{"compound": "Rb5ClI4", "space_group": "Immm", "system": "(100) surface, 10.0 Å film", "method": "WC", "IP [eV]": 4.97}